Computed values

Calculations on Mg2Ag3Ga2 in C2/m with r²SCAN yield a ρ × λ (worst axis) of 28.3 ×10⁻¹⁶ Ω m².
Calculations on La7BCl12 in R-3 with r2SCAN+rVV10 yield a ρ × λ (worst axis) of 301 ×10⁻¹⁶ Ω m² and a current spin polarisation P of 92 %.
With r²SCAN, we obtain for MnCu2Al3 in P4/mmm a ρ × λ (worst axis) of 16.0 ×10⁻¹⁶ Ω m² and a current spin polarisation P of 22 %.
With r²SCAN, we obtain for LaAgAl3 in I4mm a ρ × λ (worst axis) of 26.0 ×10⁻¹⁶ Ω m².